Computed values

clean W(110) single-crystal surface, ordered monolayer of the carboxylic acid C13H10O2 (R-COOH → RCOO* + ½ H2, R = biphenyl-4-yl), packing density 4.72 molecules/nm², 2 per supercell by BEEF-vdW on rev-vdW-DF2 geometries (remark: not checked against measurements) -> ΔE_rxn per molecule (vs uncoated surface + gas, negative if favourable) -2.33 eV, work function of the unfunctionalized surface 5.06 eV
CuAu-type In0.5Ga0.5As, Zn_i diffusion, an ordered alloy, path: the lowest for long-range travel within one plane, charge +2 by PBEsol (remark: not checked against measurements) -> activation barrier for hopping 0.60 eV
Si(110)-Cl surface, reaction SiH2(g) + Cl* → SiH2Cl* (insertion in a surface bond) at a surface Si atom, cell cross-section 1.25 nm² parallel to the surface by r2SCAN+rVV10 (remark: not checked against measurements; a structure isn't fully relaxed; includes the strain of a crowded layer) -> apparent activation energy (TS relative to the separated reactants) -0.05 eV
amorphous InGaZnO_x (In/Ga/Zn molar ratio 4/2/3), O atom (bonded to 1 In and 2 Ga; 3.28 Å from the defect) at interstitial H (charge -1; as a hydroxyl; nearest metals Zn at 2.5 Å, Zn at 2.5 Å, In at 2.6 Å, In at 2.9 Å and In at 3.0 Å) by r2SCAN (remark: not checked against measurements; a learned potential made the glass; it may ionize in a larger cell; metals trap two of the electrons, and in HSE06 such forms are almost never as stable as charge +1; without the cell's charged background, about 0.2 eV higher per unit of positive charge; with the core hole its sign may differ) -> ΔEB(O 1s, initial state) with respect to the pristine-film O average -0.33 eV, ΔEB(O 1s, initial state) with respect to the same site in the defect-free cell 0.09 eV
O2 on CH3-passivated amorphous SiO2 with 4.1 Si-bound CH3 groups per square nanometre, adsorbed without dissociation, 0.69/nm² by r2SCAN+rVV10 (remark: one small patch, and a learned potential made the glass; at best metastable, as a reacted form is lower in r2SCAN+rVV10) -> closest-contact distance between adsorbate O and surface Si atoms not bonded to each other 3.44 Å, maximum change in O–O bond length upon adsorption 0.000 Å
fluorinated β-Ga2O3 (010) surface with an F coverage of 11.6 nm⁻², reaction Ga(tfac)* + F* + Htfac(g) → Ga(tfac)2* + HF(g) (tfac = trifluoroacetylacetonate) at a top Ga atom (originally bonded to 3 F and 2 O), simulation cell with a 1.37 nm² cross-section parallel to the surface by HSE06-D3(BJ)//r2SCAN+rVV10 (remark: not checked against measurements; a state may be metastable; the surface is metastable, as it has a lower form) -> ΔE_uptake of the ligand 0.28 eV
scission of surface-bound Al(CH3)Cl into surface-bound AlCl and CH3 on the Al/Sc termination of Al3Sc(111) by harmonic transition-state theory on rev-vdW-DF2 (remark: this method missed its lab check on barriers) -> log10(kf/s⁻¹) at 200 °C 0.3, log10(kf/s⁻¹) at 300 °C 2.3, log10(kf/s⁻¹) at 400 °C 3.8, log10 of the backward rate constant in site⁻¹ s⁻¹ at 300 °C and unit coverages 6.1
[Hf(C2H6O7P2)(H2O)6]2+ cation in aqueous media, square antiprismatic, singlet, ligand bound by 2 phosphoryl O, protonated at alcohol O and phosphoryl O ×2; ligand, in any protonation state: 1-hydroxyethane-1,1-diphosphonate by ωB97M-V/SMD//B3LYP-D4 with no outer waters -> E(HOMO) -10.347 eV, energy of the lowest unoccupied molecular orbital (which may be diffuse) 0.341 eV, continuum solvation energy -1052.8 kJ mol⁻¹, magnitude of the dipole moment with the center of mass as origin 28.14 D
Mo(C6H6)2 adsorbate on the silicon-terminated (112) face of tetragonal-phase MoSi2 by RPBE//rev-vdW-DF2 (remark: the same calculation in rev-vdW-DF2 missed its lab check) -> adsorption energy E_ads (negative = bound) 0.15 eV, formation energy referenced to solid Mo and gas-phase CH4 and H2 16.00 eV
one silver atom adsorbed on the bare (001) face of β-phase Mo2N by transition-state theory on RPBE with rev-vdW-DF2's prefactor (remark: the same calculation in r2SCAN+rVV10 missed its lab check on barriers) -> single-path hopping rate in the most favourable direction at 25 °C 350 s⁻¹, single-path hopping rate in the most favourable direction at 100 °C 40000 s⁻¹, single-path hopping rate in the most favourable direction at 250 °C 8.8e+06 s⁻¹, single-path hopping rate in the most favourable direction at 400 °C 1.7e+08 s⁻¹
cyclo[CCCH2CCHCHCHCH] adsorbed on Si-terminated PtSi(011) (axes b < a < c) by rev-vdW-DF2 -> shortest C–Si bond length between adsorbate and surface 1.91 Å, shortest C–Pt bond length between adsorbate and surface 2.28 Å, longest C–C bond in the adsorbed species 1.53 Å
F-adsorbed cubic TaN(100) (θ = 20.8 F/nm², initially adsorbate-free surface), simulation cell with a 0.77 nm² cross-section parallel to the surface by r2SCAN+rVV10 (remark: a rebuilt layer, which a real surface needn't reach; r2SCAN+rVV10's magnetism here may be an artefact; the slab may be too thin; the starting surface has a lower form) -> mean q_Bader(Ta) before modification, lifted surface Ta bonded to 1 added F atoms 1.65 e, average Bader charge after modification on lifted surface Ta bonded to 1 added F 2.22 e, mean bond length before surface treatment for the retained back bonds to nitrogen of a lifted surface tantalum atom binding 1 added F 2.232 Å, mean interatomic distance r(Ta–N) in the modified structure for intact back bonds of outward-displaced surface Ta coordinated by 1 added F 2.201 Å